Computed values

At the optB88-vdW level, monoclinic GaAlNi$_{2}$Na$_{4}$F$_{14}$ (C2/m) (remark: not the ground state; doubtful: it includes the strain energy of another functional's geometry) shows a mixing enthalpy with respect to Imma Na$_{2}$NiAlF$_{7}$ and Imma Na$_{2}$NiGaF$_{7}$ of 0.113 meV/atom.